[r2SCAN] non-crystalline Ga-Zn oxide of metal composition Ga:Zn = 5:1, O atom (bonded to 3 Ga; 2.68 Å from the defect) at interstitial H (charge +1; as a hydroxyl; nearest metals Ga at 2.3 Å, Zn at 2.3 Å, Ga at 2.6 Å, Ga at 2.7 Å and Ga at 2.8 Å) (remark: not checked against measurements; a learned potential made the glass; includes a lasting rearrangement of the glass; without the cell's charged background, about 0.2 eV higher per unit of positive charge; with the core hole its sign may differ): initial-state O 1s core-level shift (CLS) from the mean O binding energy in the defect-free film = -0.06 eV, initial-state chemical shift of the O 1s XPS binding energy from the same atom's defect-free value = 0.02 eV
[r2SCAN] non-crystalline In-Ga oxide of metal composition In:Ga = 1:2, O atom (bonded to 1 In and 2 Ga; 1.72 Å from the defect) at interstitial H (charge -1; as a hydroxyl; nearest metals Ga at 2.5 Å, In at 2.6 Å, Ga at 2.8 Å, In at 2.9 Å and Ga at 2.9 Å) (remark: not checked against measurements; a learned potential made the glass; metals trap two of the electrons, and in HSE06 such forms are almost never as stable as charge +1; includes a lasting rearrangement of the glass; without the cell's charged background, about 0.2 eV higher per unit of positive charge; with the core hole its sign may differ): initial-state O 1s core-level shift (CLS) from the mean O binding energy in the defect-free film = 0.62 eV, initial-state chemical shift of the O 1s XPS binding energy from the same atom's defect-free value = 0.69 eV